Calculated properties

LDA predicts that ordered TaSe0.5S1.5 (P3m1) (remark: doubtful: it includes the strain energy of another functional's geometry) has an enthalpy of mixing ΔH_mix from the P-3m1 end members TaSe2 and TaS2 of 3.598 meV/atom.

SevenNet-l3i5 (machine-learned potential) predicts that ordered TaSe1.5S0.5 (P3m1) (remark: doubtful: it includes the strain energy of another functional's geometry) has an enthalpy of mixing ΔH_mix from the P-3m1 end members TaSe2 and TaS2 of 2.104 meV/atom.